Relaxed structures from a DFT study of the gas-phase ligand exchange InH2F + BH3 → InH3 + BH2F

They can include metastable forms and fragments. Learned potentials proposed many of the starting structures.

The products' complex (1 B, 1 F, 5 H and 1 In atoms, singlet), relaxed in ωB97X-D3(BJ):
8
pbc="F F F"
In -0.08 1.295 -0.547
F 1.175 -0.097 0.59
H -0.718 2.349 0.612
H 0.553 1.27 -2.116
B 0.044 -1.083 0.447
H 0.371 -1.999 -0.259
H -0.888 -0.427 -0.243
H -0.457 -1.308 1.516

The reactants' complex (1 B, 1 F, 5 H and 1 In atoms, singlet), relaxed in ωB97X-D3(BJ):
8
pbc="F F F"
In -0.899 -0.772 -0.286
F -0.094 -2.443 -0.872
H 0.356 0.586 -0.923
H -2.566 -0.534 -0.217
B 0.728 0.799 0.293
H 1.919 0.674 0.261
H 0.334 -0.134 1.091
H 0.223 1.826 0.655
